DFT results

At the GGA-PBEsol level, NaCaClBr$_2$ [Cmcm] shows a density of 3.170 g/cm³, a mean distance to the nearest neighbour of 2.796 Å, a lattice constant a of 4.106 Å, a lattice constant b of 13.29 Å, a lattice constant c of 9.914 Å and a mean distance from the Na site to its 8 nearest neighbours of 3.155 Å.